DFT results

## cubic BN, Mn$_{B}$, charge +1, spin 1/2, about D2d symmetry, nucleus: B with 4 N at 1.56 Å, 5.12 Å from the atom with the most spin, mean of 4 alike
r2SCAN on HSE06 geometries results
quadrupole coupling eQVzz/h of ¹¹B: -0.09 MHz
net spin on the atom (in its Voronoi cell): 0.001 electrons